formula; method; remark; result
gas-phase reaction BH → B + H; a collision-limit estimate on r²SCAN-D4//PBE0-D3(BJ); "not checked against measurements; the program warned about an electronic state"; "upper bound on log10(k∞/s⁻¹) at 200 °C -21.0; upper bound on log10(k∞/s⁻¹) at 300 °C -14.6; upper bound on log10(k∞/s⁻¹) at 400 °C -10.1"
P substituting for N in free-standing single-layer h-BN; DFT-HSE06; "depends on the cell's size; a lower bound, as the guest's own compounds aren't counted; not checked against measurements"; "formation energy for q = 0, B-rich, with μ_P set by black P 1.36 eV; formation energy for q = 0, N-rich, with μ_P set by black P 4.03 eV"